First-principles data

YScIn2N4 (P21/m) by DFT-HSE06 => theoretical largest gap near EF 2.164 eV, theoretical E_LUMO − E_HOMO 2.164 eV